Computed values

Compound & Symmetry & Case & Theory & E(ε) − E(0) [meV/atom] & Mean in-plane normal stress in the tension-positive convention [GPa] \\
\hline
wurtzite CdO & P63mc & +1% biaxial strain in the (11-20) plane & PBE & 0.896 & 0.866 \\